compound & symmetry & functional & result \\
\hline
Ca2Pd2Ge3 & Cmcm & r2SCAN & ρ 6.18 g/cm³; energy above the lowest-energy combination of other phases 32 meV atom⁻¹; cohesive energy 4.16 eV atom⁻¹; electronic density of states at the Fermi level N(E$_F$) 0.30 per eV per atom \\
HfZr$_{11}$Si$_6$ & Fmm2, #42 & r2SCAN & E$_f$ -0.82 eV atom⁻¹ \\